With r²SCAN+rVV10, we obtain for RbTlO (C2/m, monoclinic) a shortest Tl–O bond length of 2.33 Å and a shortest Rb–O bond length of 2.79 Å.

Calculations on Sr₂PdGa₂ (C2/m, monoclinic) with r²SCAN yield a shortest Pd–Ga bond length of 2.54 Å, a shortest Sr–Ga bond length of 3.23 Å and a shortest Sr–Pd bond length of 3.30 Å.

With r²SCAN, we obtain for MnNiAs (Pnma, orthorhombic) a shortest Ni–As bond length of 2.36 Å and a shortest Mn–As bond length of 2.60 Å.

Calculations on AgVS₂ (P6̄m2, hexagonal) with r²SCAN yield a shortest V–S bond length of 2.36 Å and a shortest Ag–S bond length of 2.40 Å.

Calculations on Na₂Sr₂Tl (I4/mmm, tetragonal) with r²SCAN yield a shortest Sr–Tl bond length of 3.49 Å and a shortest Na–Na bond length of 3.59 Å.

Calculations on NaLiMnO₃ (C2/m, monoclinic) with r²SCAN+U yield a shortest Mn–O bond length of 1.90 Å, a shortest Li–O bond length of 1.98 Å and a shortest Na–O bond length of 2.20 Å.

With r²SCAN, we obtain for IrCu₅ (C2/m, monoclinic) a shortest Cu–Cu bond length of 2.51 Å and a shortest Ir–Ir bond length of 2.59 Å.

With r²SCAN, we obtain for BaNiAuSn₂ (P4/nmm, tetragonal) a shortest Ni–Sn bond length of 2.58 Å, a shortest Au–Sn bond length of 2.83 Å and a shortest Ba–Sn bond length of 3.52 Å.